Computed values

adsorbate-free Ru(0001), surface Ru atom (bonded to 9 Ru, and to S of the adsorbate; 0.1 Å above the adsorbate-free surface's top heavy atom; one of 3 alike) beside adsorbed atomic S, areal coverage of 0.99 per square nanometer / r2SCAN on r2SCAN+rVV10 geometries / Bader charge on Ru in the ground state: 0.07 e / atoms-in-molecules (AIM) charge on Ru with the core vacancy present and its charge counted: -0.23 e